{"compound": "PbGeAs₂O₈", "space_group": "C2/m", "method": "PBEsol", "lowest optical phonon at the zone centre (negative if imaginary) [cm⁻¹]": -36.48, "mean electronic relative permittivity": 4.050, "long-wavelength refractive index (mean over directions)": 2.013}
{"compound": "CdIn₂SiO₆", "space_group": "R3", "system": "under uniaxial strain of +4.5% in the [0001] direction, other dimensions fixed", "method": "PBEsol", "remark": "doubtful", "hole mass (harmonic mean over directions) [m_e]": 2.344}
{"compound": "Cs₃KF₄", "space_group": "R3m", "method": "r2SCAN", "calculated smallest direct gap [eV]": 5.860}
{"compound": "TlC₄O₂F₂", "space_group": "P-1", "system": "uniaxial strain ε = +0.75% along [010]", "method": "B3PW91", "calculated smallest direct gap [eV]": 4.430}